Relaxed structures from a DFT study of these cases:
- C on O's site with added H near the interface of amorphous Al2O3 on amorphous InGaZn4O7
- C on O's site near the interface of amorphous Al2O3 on amorphous InGaZn4O7

They can include metastable forms and reference structures, such as a clean host or a free molecule. Learned potentials proposed many of the starting structures, and made any amorphous part.

A periodic cell (Al52CGa11HIn11O154Zn44, charge +4, net moment 1 μB), relaxed in r2SCAN:
274
Lattice="11 0 0 0 11 0 0 0 25.5228" pbc="T T T"
Al 3.679 1.391 0.005
Zn 3.598 4.415 0.029
Zn 0.611 1.381 0.191
O 5.565 3.944 0.156
O 8.608 7.753 0.175
Al 10.731 4.599 0.357
Zn 2.274 7.015 0.43
Zn 10.557 7.909 0.429
Zn 5.142 8.673 0.396
Ga 6.694 0.508 0.523
O 7.05 9.736 0.588
In 7.603 5.82 0.658
O 3.259 8.878 0.802
Zn 8.656 2.337 1.404
O 3.018 5.597 1.434
O 6.056 7.202 1.419
O 3.971 1.914 1.673
O 10.452 1.572 1.804
O 6.915 1.375 2.13
O 7.783 4.003 2.052
O 0.917 7.607 2.086
In 7.772 8.447 2.127
In 5.739 3.196 2.24
O 10.87 4.481 2.15
Zn 4.502 6.517 2.348
Zn 1.379 5.692 2.573
O 8.755 6.614 2.588
Zn 2.402 8.902 2.627
Zn 10.682 10.899 2.734
Ga 3.075 0.965 2.998
O 9.555 9.351 2.978
O 1.676 10.697 2.982
Zn 0.34 2.78 3.159
O 4.916 4.873 3.292
Zn 10.494 7.65 3.477
In 8.944 4.818 3.642
O 3.82 7.885 3.61
O 6.969 9.564 3.673
Zn 6.337 0.59 3.825
O 2.166 2.411 3.803
O 4.407 10.967 3.781
O 5.463 2.478 4.371
O 1.95 5.449 4.449
Zn 5.262 8.955 4.419
In 3.454 3.848 4.566
Ga 8.672 9.987 4.626
O 10.186 3.358 4.702
O 10.3 0.157 4.776
Zn 5.761 5.762 4.8
O 0.977 8.4 4.806
Zn 1.111 10.37 4.991
O 9.951 6.337 5.08
Zn 2.641 7.269 5.053
O 7.568 5.005 5.29
O 7.67 0.4 5.377
Zn 4.313 0.554 5.642
O 6.364 7.381 5.576
In 0.357 4.835 5.732
Zn 9.409 1.57 5.856
Ga 8.134 6.859 5.95
O 8.917 8.648 5.896
O 4.639 4.651 6.036
O 2.435 0.237 6.135
In 6.431 3.232 6.125
O 4.983 9.734 6.203
In 10.807 7.995 6.521
O 1.734 3.567 6.681
O 3.29 7.649 6.83
Zn 1.468 1.644 6.903
Zn 6.628 10.685 6.876
O 5.424 1.408 7.046
O 8.186 2.462 7.119
Zn 5.358 8.082 7.205
Zn 2.906 9.584 7.267
O 0.489 6.17 7.464
O 10.688 1.428 7.576
O 0.902 9.311 7.624
O 8.57 6.787 7.825
Zn 4.598 5.088 7.893
O 6.134 3.936 8.207
Zn 2.231 6.883 8.202
O 6.72 9.48 8.412
Zn 4.172 1.18 8.506
Zn 9.669 2.796 8.493
Ga 1.863 3.828 8.511
O 5.568 6.686 8.547
Zn 0.007 10.742 8.49
Zn 6.91 2.192 8.634
Zn 7.211 5.5 8.7
O 2.542 2.143 8.904
Zn 10.15 5.701 8.885
O 3.816 10.293 8.877
O 3.021 5.153 9.02
O 8.736 4.398 9.269
In 8.222 8.335 9.312
O 0.342 3.99 9.511
O 9.485 10.021 9.617
O 5.672 1.302 9.894
O 2.248 7.686 9.93
Zn 5.621 10.177 9.964
O 8.522 1.929 10.098
O 1.092 10.941 10.172
O 10.16 7.054 10.346
Zn 5.354 7.302 10.317
In 2.777 9.613 10.581
Ga 8.443 0.198 10.676
O 7.36 6.916 10.721
In 2.002 1.697 10.895
Ga 8.335 3.632 10.925
Zn 3.355 5.218 10.939
Ga 0.858 7.249 10.993
O 4.671 8.863 11.194
O 7.192 10.012 11.208
Zn 10.786 10.025 11.248
Ga 5.394 2.422 11.304
O 6.568 3.843 11.356
O 3.678 3.251 11.451
Zn 0.246 4.315 11.486
O 3.277 0.313 11.777
O 9.411 4.761 11.931
O 4.714 6.16 11.908
Zn 8.928 6.762 11.949
O 1.578 5.757 11.961
O 0.49 2.478 12.139
O 0.789 8.691 12.103
O 9.488 0.068 12.232
Zn 6.474 5.566 12.272
O 5.586 1.47 12.924
Zn 4.76 7.948 12.937
Ga 9.989 1.641 13.027
Zn 7.624 9.474 12.997
O 8.339 2.507 13.178
Al 4.008 0.634 13.32
Zn 3.768 3.524 13.377
O 8.904 8.04 13.526
Al 2.042 6.27 13.673
O 7.584 5.721 13.844
O 3.043 7.712 13.784
Zn 10.815 8.479 13.822
Zn 8.971 4.401 13.86
O 3.046 1.87 14.084
Ga 7.051 1.615 14.203
Zn 1.266 2.552 14.183
O 6.281 8.352 14.159
O 2.7 4.763 14.324
O 4.219 10.158 14.275
O 10.675 3.905 14.441
O 10.883 1.204 14.503
H 6.146 4.221 14.483
O 0.583 6.8 14.501
O 7.143 10.757 14.578
O 1.129 9.704 14.708
Al 2.794 9.125 14.83
Al 7.626 7.217 14.893
C 5.33 3.697 15.003
Al 5.704 9.768 15.288
O 5.537 2.426 15.351
Al 0.21 10.921 15.592
O 7.994 1.705 15.923
O 4.78 4.398 16.043
O 9.61 10.137 15.991
Al 10.91 3.896 16.139
Al 2.869 4.516 16.143
O 1.607 3.258 16.217
O 6.459 6.616 16.187
Al 0.734 6.763 16.238
Al 8.03 10.941 16.215
O 2.43 6.232 16.391
O 8.979 7.347 16.352
O 3.281 8.915 16.472
O 5.397 0.107 16.617
O 6.764 9.131 16.678
O 7.852 4.42 16.879
O 10.699 5.492 16.853
O 0.927 0.535 16.995
Al 5.02 1.752 17.039
Al 6.22 5.109 17.065
O 0.531 8.286 17.131
Al 9.8 8.764 17.097
O 10.079 2.93 17.262
Al 8.263 2.683 17.411
Al 1.671 1.977 17.512
Al 9.006 5.728 17.534
Al 6.507 7.627 17.714
O 3.42 1.637 17.793
Al 2.157 8.945 17.795
Al 3.414 6.272 17.886
O 7.724 0.071 17.964
O 6.151 2.79 17.985
O 3.17 4.54 18.003
Al 6.107 10.318 18.095
O 5.191 6.187 18.264
O 7.716 6.579 18.545
O 2.651 7.503 18.744
O 9.543 9.476 18.697
O 5.694 8.769 18.92
O 2.362 10.267 18.904
O 1.223 2.896 18.96
O 8.842 2.041 19.061
Al 10.324 3.168 19.124
O 9.393 4.75 19.081
Al 9.006 0.247 19.295
Al 3.453 0.633 19.344
O 5.24 0.34 19.365
Al 5.859 3.06 19.717
Al 2.593 4.085 19.667
O 6.599 4.654 20.043
O 1.236 5.406 20
O 4.041 2.93 20.122
Al 8.296 5.659 20.146
Al 5.362 5.887 20.127
Al 10.073 8.633 20.123
O 0.798 8.545 20.172
O 10.73 0.356 20.271
Al 1.991 7.137 20.381
O 9.35 7.119 20.427
Al 1.277 10.287 20.454
O 3.722 5.518 20.556
Al 5 8.664 20.585
O 7.862 10.823 20.61
O 2.52 0.57 20.862
O 10.599 3.137 20.94
Al 6.246 0.382 21.005
O 3.316 8.388 21.048
O 5.926 7.212 21.119
O 6.094 2.125 21.183
Al 0.6 4.523 21.398
O 5.355 9.995 21.641
Al 10.81 1.535 21.693
O 9.63 9.256 21.71
Al 4.44 2.604 21.894
O 2.227 3.858 21.903
O 8.477 5.596 21.996
O 1.89 6.651 22.129
Al 9.102 7.35 22.193
Al 8.509 10.531 22.286
O 1.017 10.166 22.395
O 9.305 1.194 22.55
Al 3.351 5.353 22.47
Al 2.415 0.388 22.649
O 4.093 1.14 22.797
O 4.791 4.112 22.779
Al 3.046 8.092 22.807
O 1.14 1.715 22.935
O 6.892 0.356 22.966
O 10.848 4.864 22.973
O 7.695 7.995 22.985
O 4.293 6.836 23.105
Al 6.048 7.261 23.086
Al 9.009 4.628 23.347
O 10.514 7.528 23.277
O 7.605 3.432 23.386
Al 10.693 9.355 23.405
Al 5.119 10.555 23.412
O 3.325 9.859 23.512
Al 7.946 1.717 23.555
Al 1.696 3.324 23.741
Al 0.887 6.379 23.682
O 9.029 9.989 23.947
Al 6.096 4.261 23.998
O 2.342 5.1 24.036
O 5.808 8.88 24.096
O 6.619 5.917 24.176
O 2.012 7.867 24.25
Al 7.767 8.906 24.572
O 3.111 2.772 24.678
Al 2.181 9.597 25.031
O 5.102 0.414 25.102
O 0.482 3.208 25.113
O 9.126 4.752 25.13
O 0.365 9.543 25.116
O 8.032 1.511 25.274
O 2.226 0.37 25.439
O 0.406 6.159 25.438

A periodic cell (Al52CGa11HIn11O154Zn44, charge +1), relaxed in r2SCAN:
274
Lattice="11 0 0 0 11 0 0 0 25.5228" pbc="T T T"
O 2.231 0.342 0.016
Zn 3.638 4.43 0.034
Al 3.673 1.373 0.056
Zn 0.604 1.345 0.219
O 5.598 3.948 0.159
O 8.597 7.748 0.16
Al 10.738 4.588 0.357
Zn 2.283 6.996 0.399
Zn 10.556 7.905 0.402
Zn 5.133 8.644 0.379
Ga 6.698 0.513 0.518
In 7.593 5.813 0.641
O 7.058 9.744 0.588
O 3.255 8.854 0.803
Zn 8.66 2.329 1.424
O 3.028 5.607 1.442
O 6.052 7.198 1.424
O 3.995 1.899 1.714
O 10.454 1.566 1.834
O 6.916 1.382 2.128
O 7.789 4.005 2.063
O 10.882 4.484 2.145
O 0.905 7.613 2.064
In 7.775 8.451 2.122
In 5.736 3.207 2.27
Zn 4.497 6.531 2.376
Zn 1.381 5.71 2.574
O 8.759 6.62 2.572
Zn 2.379 8.907 2.641
Zn 10.732 10.905 2.808
Ga 3.068 0.959 3.04
O 9.551 9.374 2.967
O 1.689 10.69 3.042
Zn 0.345 2.793 3.17
O 4.904 4.885 3.319
Zn 10.491 7.67 3.483
O 3.81 7.899 3.625
In 8.946 4.837 3.653
O 6.96 9.563 3.665
Zn 6.341 0.603 3.829
O 2.172 2.436 3.798
O 4.428 10.975 3.792
O 5.476 2.5 4.39
O 1.947 5.461 4.446
Zn 5.256 8.969 4.449
In 3.439 3.859 4.621
Ga 8.662 10.002 4.617
O 10.193 3.373 4.704
O 10.285 0.169 4.8
Zn 5.731 5.783 4.84
O 0.94 8.371 4.795
O 9.951 6.315 5.069
Zn 2.616 7.288 5.069
Zn 1.04 10.33 5.213
O 7.553 5.032 5.28
O 7.662 0.416 5.365
Zn 4.337 0.594 5.646
O 6.344 7.403 5.597
In 0.363 4.844 5.755
O 8.918 8.638 5.84
Zn 9.418 1.596 5.883
Ga 8.115 6.868 5.962
O 2.479 0.317 6.14
O 4.63 4.67 6.079
In 6.437 3.265 6.164
O 4.976 9.762 6.22
In 10.777 7.959 6.548
O 1.797 3.618 6.678
O 3.248 7.698 6.837
Zn 6.628 10.744 6.892
Zn 1.51 1.69 6.964
O 5.424 1.448 7.052
O 8.183 2.483 7.121
Zn 5.375 8.137 7.261
O 0.822 9.544 7.33
Zn 2.917 9.624 7.291
O 0.514 6.187 7.473
O 10.7 1.53 7.558
O 8.639 6.845 7.794
Zn 4.613 5.096 7.963
O 6.176 4.001 8.222
Zn 2.299 6.841 8.237
O 6.742 9.509 8.374
Zn 4.175 1.181 8.52
Zn 9.654 2.874 8.518
Ga 1.884 3.865 8.53
Zn 0.019 10.834 8.491
O 5.505 6.728 8.564
Zn 6.913 2.267 8.702
Zn 7.216 5.609 8.836
O 2.554 2.175 8.9
Zn 10.128 5.738 8.938
O 3.817 10.293 8.909
O 3.042 5.155 9.119
O 8.702 4.431 9.335
In 8.305 8.448 9.303
O 0.317 4.031 9.445
O 9.544 10.127 9.609
O 2.112 7.796 9.848
O 5.647 1.29 9.88
Zn 5.64 10.152 9.974
O 1.145 0.007 10.109
O 8.48 1.98 10.06
O 10.16 7.12 10.349
Zn 5.452 7.238 10.424
O 7.414 6.979 10.495
In 2.783 9.6 10.643
Ga 8.506 0.282 10.712
In 2.056 1.723 10.939
Ga 8.286 3.628 11.028
Ga 0.842 7.298 11.044
Zn 3.333 5.129 11.117
O 7.262 10.039 11.126
O 4.687 8.838 11.231
Zn 10.869 10.205 11.308
Ga 5.365 2.313 11.369
O 6.495 3.784 11.416
Zn 0.264 4.378 11.436
O 3.672 3.167 11.546
O 3.13 0.235 11.923
O 9.437 4.797 11.895
O 4.766 6.123 11.94
Zn 8.756 6.747 11.908
O 1.57 5.796 11.953
O 0.58 2.593 12.13
O 0.878 8.815 12.071
O 9.574 0.256 12.228
O 5.598 1.152 12.822
Zn 6.065 5.081 12.873
O 8.345 2.541 13.049
Zn 4.721 7.86 12.993
Zn 7.564 9.611 12.962
Ga 10.079 1.846 13.147
O 8.874 8.199 13.326
Al 4.004 0.513 13.399
Zn 4.12 3.487 13.605
O 7.663 5.868 13.671
Zn 10.774 8.551 13.711
Zn 8.986 4.524 13.81
Al 1.879 6.163 13.846
O 2.96 7.573 13.79
Zn 1.509 2.596 14.132
O 2.532 4.51 14.145
O 6.301 8.405 14.109
Ga 6.952 1.827 14.159
O 0.217 6.709 14.203
O 0.225 1.089 14.306
O 3.28 1.824 14.263
O 10.461 3.6 14.423
O 4.156 10.023 14.398
O 7.172 10.839 14.583
C 5.824 3.396 14.679
H 6.641 4.127 14.806
Al 7.757 7.343 14.77
O 1.153 9.542 14.849
Al 2.795 8.904 14.923
Al 5.766 9.804 15.253
Al 0.333 10.936 15.56
O 7.922 1.837 15.936
O 4.3 5.674 15.877
O 9.213 7.676 15.947
O 5.183 3.313 16.019
Al 2.761 4.621 16
O 1.813 6.15 16.033
Al 0.107 6.803 15.996
O 9.679 10.355 16.013
Al 8.101 0.129 16.14
Al 10.765 3.792 16.113
O 6.824 6.576 16.136
O 1.502 3.279 16.182
O 5.391 0.202 16.563
Al 5.868 5.122 16.575
O 10.228 5.407 16.638
O 3.235 8.414 16.564
O 6.582 9.059 16.675
O 0.966 0.581 16.985
Al 5.01 1.846 17.081
O 7.489 4.317 17.081
Al 9.784 8.92 17.056
O 0.404 8.213 17.15
O 9.918 2.925 17.312
Al 3.489 6.552 17.262
Al 1.7 2.029 17.46
Al 8.045 2.622 17.558
Al 8.745 5.429 17.632
Al 6.55 7.536 17.701
O 3.406 1.626 17.845
O 3.123 4.695 17.795
O 7.741 0.003 17.884
Al 1.995 8.675 17.871
Al 6.095 10.276 18.019
O 6.241 2.419 18.243
O 5.243 6.279 18.166
O 7.885 6.684 18.561
O 2.636 7.243 18.648
O 9.527 9.452 18.723
O 2.315 10.115 18.805
O 1.196 2.937 18.886
O 5.793 8.746 18.954
O 8.843 1.942 19.145
Al 10.284 3.087 19.132
Al 3.405 0.448 19.225
O 9.295 4.632 19.177
Al 8.975 0.17 19.292
O 5.157 0.172 19.356
Al 2.584 4.183 19.383
Al 5.829 3.129 19.778
O 1.257 5.293 20.038
Al 5.301 5.962 19.985
O 4.011 3.137 20.067
O 6.56 4.726 20.076
O 0.838 8.44 20.088
Al 10.105 8.538 20.095
Al 8.266 5.668 20.197
O 10.748 0.273 20.271
Al 2.143 6.966 20.33
Al 1.278 10.184 20.403
O 9.421 7.035 20.495
O 3.685 5.635 20.582
Al 5.038 8.684 20.567
O 7.798 10.792 20.605
O 2.521 0.484 20.776
Al 6.163 0.382 20.929
O 10.657 3.036 20.945
O 3.331 8.389 20.999
O 5.918 7.206 21.113
O 5.943 2.103 21.192
Al 0.698 4.372 21.414
Al 10.814 1.438 21.686
O 9.633 9.221 21.68
O 5.344 9.998 21.673
Al 4.242 2.679 21.85
O 2.318 3.748 22.045
O 8.452 5.586 22.057
O 1.905 6.634 22.128
Al 9.107 7.326 22.217
O 1.042 10.082 22.348
Al 8.466 10.482 22.261
O 9.294 1.141 22.532
Al 3.383 5.368 22.492
Al 2.418 0.342 22.58
O 4.018 1.172 22.777
O 4.788 4.123 22.796
Al 3.024 8.102 22.764
O 6.886 0.341 23.005
O 1.135 1.633 22.951
O 10.888 4.806 22.954
Al 6.042 7.256 23.05
O 7.687 8.004 22.966
O 4.285 6.871 23.123
Al 9.048 4.585 23.341
O 10.514 7.505 23.299
O 7.628 3.402 23.385
Al 10.692 9.334 23.375
Al 5.119 10.584 23.408
O 3.318 9.87 23.513
Al 7.955 1.681 23.555
Al 0.902 6.358 23.664
Al 1.717 3.284 23.788
O 9.028 9.961 23.924
Al 6.113 4.249 23.975
O 2.361 5.11 24.076
O 5.815 8.884 24.103
O 6.599 5.918 24.175
O 2.006 7.874 24.234
Al 7.749 8.906 24.562
O 3.104 2.764 24.759
Al 2.182 9.592 25.032
O 5.098 0.429 25.102
O 0.469 3.175 25.122
O 9.135 4.74 25.124
O 0.362 9.555 25.087
O 8.059 1.501 25.282
O 0.406 6.146 25.425

A periodic cell (Al52CGa11HIn11O154Zn44, charge +3), relaxed in r2SCAN:
274
Lattice="11 0 0 0 11 0 0 0 25.5228" pbc="T T T"
Al 3.68 1.384 0.023
Zn 3.601 4.411 0.029
Zn 0.613 1.373 0.205
O 5.568 3.939 0.158
O 8.609 7.751 0.17
Al 10.736 4.59 0.35
Zn 2.276 7.016 0.434
Zn 10.56 7.906 0.42
Zn 5.142 8.667 0.4
Ga 6.698 0.51 0.521
O 7.056 9.739 0.587
In 7.608 5.819 0.66
O 3.26 8.874 0.808
Zn 8.659 2.337 1.411
O 3.022 5.595 1.434
O 6.059 7.2 1.421
O 3.974 1.913 1.686
O 10.454 1.571 1.814
O 6.915 1.384 2.126
O 7.782 4.004 2.057
O 10.873 4.479 2.143
O 0.918 7.608 2.071
In 7.778 8.452 2.126
In 5.732 3.2 2.252
Zn 4.502 6.519 2.353
Zn 1.378 5.693 2.57
O 8.759 6.616 2.577
Zn 2.391 8.911 2.642
Zn 10.714 10.905 2.772
Ga 3.07 0.963 3.017
O 9.557 9.364 2.971
O 1.682 10.696 3.018
Zn 0.342 2.786 3.163
O 4.913 4.877 3.301
Zn 10.497 7.662 3.471
In 8.946 4.826 3.644
O 3.821 7.889 3.609
O 6.969 9.566 3.667
Zn 6.347 0.59 3.816
O 2.169 2.429 3.795
O 4.425 10.969 3.768
O 5.451 2.482 4.39
O 1.949 5.455 4.444
Zn 5.255 8.973 4.423
In 3.449 3.855 4.586
Ga 8.672 10.001 4.619
O 10.19 3.369 4.703
O 10.296 0.169 4.787
Zn 5.745 5.781 4.811
O 0.966 8.388 4.78
Zn 2.632 7.277 5.047
O 9.949 6.332 5.067
Zn 1.079 10.354 5.12
O 7.559 5.021 5.279
O 7.668 0.417 5.364
Zn 4.352 0.612 5.62
O 6.356 7.399 5.578
In 0.36 4.849 5.738
Zn 9.414 1.59 5.863
Ga 8.127 6.87 5.943
O 8.918 8.651 5.868
O 2.484 0.318 6.109
In 6.436 3.261 6.142
O 4.635 4.667 6.05
O 4.981 9.765 6.2
In 10.8 7.994 6.514
O 1.759 3.603 6.684
O 3.269 7.692 6.817
Zn 1.482 1.676 6.909
Zn 6.631 10.724 6.878
O 5.433 1.442 7.059
O 8.183 2.474 7.119
Zn 5.366 8.121 7.218
Zn 2.932 9.631 7.234
O 0.858 9.512 7.39
O 0.5 6.204 7.458
O 10.697 1.496 7.567
O 8.598 6.818 7.797
Zn 4.606 5.095 7.917
O 6.157 3.978 8.221
Zn 2.275 6.868 8.198
O 6.741 9.513 8.393
Zn 4.165 1.196 8.51
Zn 9.658 2.84 8.495
Ga 1.864 3.844 8.524
O 5.525 6.717 8.539
Zn 0.012 10.806 8.5
Zn 6.902 2.223 8.651
Zn 7.205 5.581 8.757
O 2.538 2.164 8.925
Zn 10.138 5.737 8.886
O 3.821 10.304 8.861
O 3.022 5.167 9.049
O 8.719 4.429 9.269
In 8.274 8.394 9.288
O 0.321 4.036 9.479
O 9.508 10.087 9.619
O 5.662 1.296 9.885
O 2.123 7.78 9.852
Zn 5.634 10.167 9.959
O 8.496 1.965 10.098
O 1.105 10.974 10.165
O 10.119 7.079 10.349
Zn 5.433 7.255 10.37
O 7.393 6.959 10.573
In 2.786 9.624 10.566
Ga 8.446 0.239 10.695
In 2.024 1.719 10.945
Ga 8.29 3.674 10.92
Zn 3.342 5.171 10.983
Ga 0.811 7.288 10.988
O 4.67 8.84 11.169
O 7.21 10.022 11.199
Ga 5.374 2.373 11.328
Zn 10.809 10.099 11.284
O 6.526 3.822 11.38
O 3.668 3.233 11.484
Zn 0.215 4.343 11.456
O 3.278 0.289 11.78
O 9.383 4.771 11.931
O 1.554 5.787 11.924
O 4.708 6.152 11.919
Zn 8.781 6.74 11.946
O 0.463 2.516 12.118
O 0.773 8.719 12.112
O 9.491 0.126 12.246
Zn 6.194 5.262 12.644
O 5.609 1.365 12.891
Zn 4.743 7.962 12.929
Zn 7.605 9.505 13.002
Ga 9.98 1.698 13.078
O 8.306 2.519 13.226
Al 4.005 0.625 13.331
Zn 3.963 3.554 13.454
O 8.875 8.065 13.526
Al 2.008 6.243 13.658
O 7.601 5.764 13.815
O 3.029 7.678 13.779
Zn 10.791 8.479 13.818
Zn 8.951 4.409 13.86
O 3.052 1.89 14.03
Zn 1.312 2.644 14.124
Ga 7.005 1.62 14.245
O 6.262 8.357 14.154
O 2.586 4.694 14.277
O 4.202 10.14 14.283
O 10.634 3.883 14.445
O 10.956 1.219 14.487
O 0.552 6.792 14.484
O 7.143 10.749 14.605
O 1.127 9.681 14.724
H 6.368 4.152 14.805
Al 2.788 9.094 14.828
C 5.364 3.712 14.888
Al 7.626 7.247 14.888
O 5.536 2.365 15.327
Al 5.695 9.761 15.299
Al 0.232 10.933 15.584
O 8.03 1.696 15.941
O 4.745 4.364 16.018
O 9.63 10.137 15.99
Al 10.896 3.866 16.14
Al 2.864 4.489 16.091
O 1.592 3.244 16.224
O 6.465 6.595 16.166
Al 0.716 6.736 16.22
Al 8.056 10.946 16.214
O 8.976 7.349 16.342
O 2.417 6.208 16.355
O 3.282 8.866 16.468
O 5.381 0.081 16.631
O 6.742 9.094 16.681
O 10.678 5.473 16.842
O 7.83 4.413 16.899
O 0.928 0.524 17.01
Al 5.027 1.758 16.978
Al 6.168 5.064 16.977
O 0.529 8.253 17.133
Al 9.807 8.757 17.091
O 10.064 2.922 17.28
Al 8.24 2.673 17.428
Al 1.683 1.968 17.508
Al 8.988 5.716 17.535
Al 6.505 7.591 17.71
O 3.434 1.624 17.787
Al 3.42 6.259 17.835
Al 2.155 8.906 17.788
O 7.729 0.031 17.963
O 6.169 2.741 17.988
O 3.165 4.535 17.983
Al 6.106 10.289 18.088
O 5.199 6.163 18.239
O 7.742 6.604 18.562
O 2.661 7.467 18.733
O 9.561 9.46 18.699
O 5.692 8.739 18.922
O 2.367 10.232 18.89
O 1.228 2.882 18.962
O 8.839 2.018 19.075
Al 10.319 3.153 19.124
O 9.388 4.736 19.087
Al 9.008 0.224 19.292
Al 3.463 0.593 19.312
O 5.24 0.293 19.379
Al 2.596 4.078 19.635
Al 5.867 3.052 19.706
O 6.601 4.646 20.044
O 1.243 5.384 20.003
O 4.052 2.949 20.119
Al 8.295 5.657 20.145
Al 5.361 5.877 20.108
Al 10.09 8.611 20.122
O 0.814 8.521 20.169
O 10.74 0.337 20.271
Al 2.015 7.108 20.375
O 9.378 7.097 20.443
Al 1.288 10.265 20.44
O 3.719 5.524 20.56
Al 5.009 8.651 20.585
O 7.864 10.804 20.613
O 2.534 0.55 20.84
O 10.605 3.12 20.943
Al 6.242 0.363 20.995
O 3.323 8.38 21.046
O 5.929 7.193 21.119
O 6.097 2.109 21.171
Al 0.609 4.502 21.399
Al 10.818 1.516 21.688
O 9.641 9.245 21.708
O 5.37 9.972 21.654
Al 4.448 2.6 21.881
O 2.232 3.844 21.923
O 8.467 5.591 22.002
O 1.897 6.643 22.132
Al 9.108 7.339 22.197
Al 8.512 10.518 22.283
O 1.032 10.148 22.384
O 9.312 1.181 22.549
Al 3.357 5.344 22.471
Al 2.428 0.375 22.627
O 4.1 1.133 22.782
O 4.797 4.102 22.781
Al 3.048 8.085 22.805
O 1.152 1.694 22.93
O 6.898 0.348 22.973
O 10.847 4.86 22.967
O 7.697 7.993 22.98
O 4.297 6.831 23.109
Al 6.053 7.251 23.081
Al 9.012 4.62 23.344
O 10.519 7.521 23.283
O 7.609 3.421 23.386
Al 10.701 9.348 23.396
Al 5.126 10.55 23.414
O 3.33 9.858 23.515
Al 7.955 1.706 23.554
Al 1.709 3.307 23.74
Al 0.894 6.37 23.681
O 9.034 9.98 23.943
Al 6.101 4.253 23.999
O 2.349 5.092 24.042
O 5.813 8.872 24.103
O 6.623 5.91 24.178
O 2.018 7.863 24.251
Al 7.767 8.904 24.57
O 3.117 2.76 24.685
Al 2.186 9.595 25.034
O 5.103 0.414 25.103
O 0.485 3.196 25.106
O 9.129 4.744 25.128
O 0.37 9.543 25.106
O 8.042 1.508 25.276
O 0.409 6.15 25.433
O 2.229 0.362 25.469
